Calculations on a Ga atom (neighbours O at 1.82, 1.84 and 1.88 Å; nearest metal In at 3.09 Å; 1.93 Å from the defect) with the most spin in its sphere at an O vacancy (charge +1; the missing O was bonded to 2 In and 2 Ga; nearest metals Ga at 1.9 Å, In at 2.1 Å, Ga at 2.5 Å, In at 2.6 Å and Ga at 3.4 Å) in amorphous InGaZnO4 of low density (5.53 g/cm³) with HSE06 on r2SCAN geometries (remark: a learned potential made the glass; this form is never the stable one in HSE06) yield a s-projected atomic spin population (PAW sphere) of 0.080 electrons, an α minus β p-electron population in the atom's PAW sphere of 0.098 electrons and a d component of the site-projected spin magnetisation (PAW sphere) of 0.010 electrons.